First-principles data

At the DFT-PBEsol level, HfRh₂Ni (No. 123) shows a N(E) within ~0.2 eV of E_F of 1.014 states/eV per atom, a mean Fermi velocity ⟨v_F⟩ of 3.203 10⁵ m/s, a G_Hill of 113.8 GPa, a Hill-averaged Young's modulus of 293.1 GPa, a stiffness matrix element C11 of 340.3 GPa and a stiffness matrix element C12 of 158.3 GPa.
According to rVV10, BeCu₂GeTe₄ (No. 121) (remark: doubtful: it includes the strain energy of another functional's geometry) has an enthalpy of formation of -0.09 eV/atom.
According to DFT-HSE06, anatase TiO₂ (No. 141) ((100)-plane biaxial strain: -2%) has a computed energy band gap of 3.59 eV. Measurements on unstrained TiO2 (anatase, I41/amd) find a band gap of 3.2 eV.
According to DFT-PBEsol, ordered MgTe₀.₇₅S₀.₂₅ (No. 215) has an enthalpy of formation of -0.94 eV/atom.
At the HISS level, MgHg4Se5 (I-4m2) shows a computed smallest valence-to-conduction band gap at the same k-point of 0.748 eV and a harmonic mean of the directional hole effective masses of 0.173 mₑ.
At the DFT-HSE06 level, Rb₄RuO₄ (No. 12) shows a computed energy band gap of 1.95 eV.
According to DFT-r2SCAN, BaIrCuZn (R3m) has an enthalpy of formation of -0.23 eV/atom.
At the MACE-MPA-0 (machine-learned potential) level, B₄P₃Sb (No. 156) (remark: without LO-TO splitting) shows a maximum zone-center phonon frequency (no LO-TO splitting) of 618 cm-1.